Simulation summary

Cd2Hg3Te5 (space group R3m), -3% biaxial strain in the (0001) plane / HISS / volume 33.4 Å³ per atom